Simulation summary

* tungsten-molybdenum glass (76 at.% W and 24 at.% Mo): r2SCAN meta-GGA (remark: a learned potential made the glass; some cells are partly ordered) Kubo-Greenwood resistivity at room temperature 126 uOhm cm
* amorphous W80Ni20: r2SCAN meta-GGA (remark: a learned potential made the glass; some cells are partly ordered) Kubo-Greenwood resistivity at room temperature 138 uOhm cm
* amorphous Ti60Si40: r2SCAN meta-GGA (remark: a learned potential made the glass) Kubo-Greenwood resistivity at room temperature 213 uOhm cm
* molybdenum-nickel-niobium glass (72 at.% Mo, 16 at.% Ni and 12 at.% Nb): r2SCAN meta-GGA (remark: a learned potential made the glass; some cells are partly ordered) Kubo-Greenwood resistivity at room temperature 112 uOhm cm
* nickel-tantalum glass (51 at.% Ni and 49 at.% Ta): r2SCAN meta-GGA (remark: a learned potential made the glass) Kubo-Greenwood resistivity at room temperature 159 uOhm cm
* tungsten-zinc glass (76 at.% W and 24 at.% Zn): r2SCAN meta-GGA (remark: a learned potential made the glass; some cells are partly ordered) Kubo-Greenwood resistivity at room temperature 168 uOhm cm
* nickel-hafnium-phosphorus glass (45 at.% Ni, 31 at.% Hf and 24 at.% P): r2SCAN meta-GGA (remark: a learned potential made the glass) Kubo-Greenwood resistivity at room temperature 251 uOhm cm
* amorphous Zr55Cu30Al10Ni5: r2SCAN meta-GGA (remark: a learned potential made the glass) Kubo-Greenwood resistivity at room temperature 175 uOhm cm
* copper-zirconium-nickel-boron glass (44 at.% Cu, 29 at.% Zr, 16 at.% Ni and 11 at.% B): r2SCAN meta-GGA (remark: a learned potential made the glass) Kubo-Greenwood resistivity at room temperature 181 uOhm cm
* nickel-tungsten-boron-phosphorus glass (42 at.% Ni, 35 at.% W, 15 at.% B and 8 at.% P): r2SCAN meta-GGA (remark: a learned potential made the glass) Kubo-Greenwood resistivity at room temperature 175 uOhm cm
* tantalum-zirconium glass (63 at.% Ta and 37 at.% Zr): r2SCAN meta-GGA (remark: a learned potential made the glass; some cells are partly ordered) Kubo-Greenwood resistivity at room temperature 139 uOhm cm
* tungsten-nitrogen glass (64 at.% W and 36 at.% N): r2SCAN meta-GGA (remark: a learned potential made the glass) Kubo-Greenwood resistivity at room temperature 239 uOhm cm